DFT results

At the HSE06 level, the (10-10) surface plane of Rb3HCl2 (P-3m1, #164) (11.7 Å film) shows an electron affinity of 0.9 eV.
According to PBEsol, the (11-20) surface plane of BaMgAgGa (R3m, #160) (4.7 Å film) has a mean distance to the nearest neighbour of 2.869 Å, a distance between the film's outermost nuclei of 2.689 Å and a shortest distance between two atoms of 2.716 Å.
According to HSE06, the (010) surface plane of NaLiZnSe2 (C2/m, #12) (6.1 Å film) has an electron affinity of 3.1 eV.
According to r²SCAN, BaSiSe3 (C2/m, #12) has a volume of 29 Å³/atom.